Calculated properties

Calculations on Cu Σ11(113) GB + Cu vacancy (largest-volume site) with PET-MAD (a learned potential) yield a segregation energy per defect of -1.19 eV, a γ$_{GB}$ of 0.341 J/m^2 and a grain boundary expansion of 0.152 Å.
Calculations on a Σ17(410) grain boundary in Mo with B in hole 1 with LDA (Quantum ESPRESSO, on a learned potential's structure) yield a segregation energy per defect of -3.76 eV and a γ$_{GB}$ of 0.588 J/m^2.
With r2SCAN (our DFT code), we obtain for O on Re–Pd–Re(0001) under -2% strain an O adsorption energy at 1/4 ML coverage of -3.59 eV, an incremental adsorption energy of O from 1/4 to 1/2 ML coverage of -3.55 eV, an adsorption energy E$_{ads}$ of the O added between 1/2 and 1 ML of -3.26 eV and an out-of-plane O vibration frequency at 1/4 monolayer of 530 1/cm.
With PET-MAD (a learned potential), we obtain for Si migration along the Si³⁺–O–Si⁴⁺ path at the Si(111)/SiO$_{2}$ interface (model A, across-type path 2, Si–O–Si angle 122°) a defect formation energy E$_{form}$, taking the atom in crystalline silicon as the reference of 1.45 eV and a total-energy change for the migration step of 0.485 eV.
With r²SCAN, we obtain for a Σ5(210) grain boundary in Cu with O in hole 1, in a 2-fold cell a segregation energy per defect of -1.17 eV, a γ$_{GB}$ of 0.351 J/m^2, a grain boundary expansion of 0.550 Å and an area-specific resistance of 0.6137 fΩ m².
With kinetic Monte Carlo on PET-MAD (a learned potential), we obtain for the oxygen left on a one-atom-thick platinum overlayer on the (0001) face of ruthenium by an exposure of 300 L to O$_{2}$ at 600 K an oxygen surface coverage of 0.28 ML.
With HSE06 (CP2K, on relaxed structures), we obtain for P migration along Si²⁺-O-Si⁴⁺ at the Si(001)/SiO$_{2}$ interface in charge state +1 (model B, across site 29, Si-O-Si angle 160°) a total-energy change for the migration step of 0.542 eV and an E$_{m}$ of 1.51 eV.
With RPA (VASP), we obtain for chemisorbed O on 1 ML Rh/Ru(0001) strained by +3% an O adsorption energy at 1/4 ML coverage of -1.83 eV and an incremental adsorption energy of O from 1/4 to 1/2 ML coverage of -1.44 eV.
Calculations on the Ir Σ5(310) grain boundary with substitutional Si at the tight site with r2SCAN (our DFT code, relaxing) yield a segregation energy per defect of 0.0177 eV, a grain boundary expansion of 0.935 Å and an area-specific resistance of 0.9607 fΩ m².
With r2SCAN (our DFT code, on a learned potential's structure), we obtain for a Σ5(210) grain boundary in Cu with S in hole 1 and its tight atom taken out, in a 2-fold cell an area-specific resistance of 0.6999 fΩ m².
Calculations on a Σ3 twist (110) grain boundary in Mo with S for its roomy atom and S for its tight atom with LDA (SIESTA, on a learned potential's structure, basis: double-ζ polarised, mesh ang: 32, reach ang: 12, transmission mesh ang: 130) yield an area-specific resistance of 0.8849 fΩ m².
Calculations on an elementary oxygen diffusion step along O–Si(IV)–O around site 62 (130° and 134° Si–O–Si linkages) in amorphous SiO$_{2}$ sample G strained by +5.0% with PET-MAD (a learned potential) yield a total-energy change for the migration step of -0.556 eV and an E$_{m}$ of 1.62 eV.
Calculations on a Σ = 3 (111) boundary in molybdenum with oxygen occupying interstice 1 (2-fold cell) with PET-MAD (a learned potential) yield a segregation energy per defect of -2.14 eV and a grain boundary expansion of 0.315 Å.
Calculations on diffusion of boron via Si⁰–Si²⁺–O in Si(001)/SiO$_{2}$ interface model B (entry 20, d(Si–Si) = 2.36 Å, ∠Si–O–Si = 142°) with HSE06 (VASP, on relaxed structures, arrangements: 3, mesh: 4, test path: True) yield a total-energy change for the migration step of -0.559 eV and an E$_{m}$ of 1.15 eV.
Calculations on a Σ19(116) grain boundary in Mo, second form, with its tight atom taken out, in a 2-fold cell with PET-MAD (a learned potential) yield a segregation energy per defect of -1.85 eV, a γ$_{GB}$ of 2.29 J/m^2 and a grain boundary expansion of 0.142 Å.
With PET-MAD (a learned potential), we obtain for C hopping along Ge(for Si³⁺)-O-Si⁴⁺ at a Si(110)/SiO2 interface, model A (across 7: Si-O-Si 134°) at -0.1% strain a defect formation energy E$_{form}$, taking the atom in crystalline silicon as the reference of 3.32 eV and a total-energy change for the migration step of 0.540 eV.
Calculations on O/Rh(111) after exposure to 10 L of O$_{2}$ at 450 K with kinetic Monte Carlo on BEEF-vdW (VASP) yield an oxygen surface coverage of 0.42 ML.
With PET-MAD (a learned potential), we obtain for oxygen on a monolayer of Cu on Pt on Cu(111) at +9% strain an O adsorption energy at 1/4 ML coverage of -3.08 eV, an incremental adsorption energy of O from 1/4 to 1/2 ML coverage of -2.06 eV, an adsorption energy E$_{ads}$ of the O added between 1/2 and 1 ML of -0.64 eV and an out-of-plane O vibration frequency at 1/4 monolayer of 405 1/cm.
With r2SCAN (our DFT code, relaxing), we obtain for a Σ3(112) W grain boundary co-doped with B at interstitial position 1 and Si on the small-volume W site (2-fold cell) a segregation energy per defect of -0.843 eV, a γ$_{GB}$ of -0.278 J/m^2 and a grain boundary expansion of 0.907 Å.
With PET-MAD (a learned potential, unrelaxed), we obtain for C for Si in the film (site 9, with 5 Ti and 1 Si as neighbours) at a contact of amorphous Ti0.50(Si,Ge)0.50 on Si0.5Ge0.5, sample 12 an energy of segregation from the bulk of -0.582 eV.
With PET-MAD (a learned potential), we obtain for a Σ3(111) grain boundary in Cu with C in hole 1 and O for its roomy atom and its tight atom taken out, in a 7-fold cell a segregation energy per defect of -0.253 eV, a γ$_{GB}$ of 0.199 J/m^2 and a grain boundary expansion of 0.633 Å.
With r2SCAN (VASP, relaxed), we obtain for a-Ti$_{0.50}$Si$_{0.50}$/Si interface model 7 with Sb_Si in plane 3 (site 1, 4 Si in the first shell) an energy of segregation from the bulk of 0.0343 eV, an electron Schottky barrier shift Δφ$_{Bn}$ of -0.386 eV and a volume change on adding the dopant of 8.40 Å^3.
Calculations on a-Ti$_{0.50}$Si$_{0.50}$/Si interface model 3 with P_Si in plane 5 (site 1, 4 Si in the first shell) with PET-MAD (a learned potential, unrelaxed) yield an energy of segregation from the bulk of 0.195 eV.
With PET-MAD (a learned potential), we obtain for As hopping along O-Si⁴⁺-O at a thick Si(001)/SiO2 interface, model F (around 5: Si-O-Si 127° and 133°) at +4.0% strain a defect formation energy E$_{form}$, taking the atom in crystalline silicon as the reference of 3.96 eV and a total-energy change for the migration step of 0.368 eV.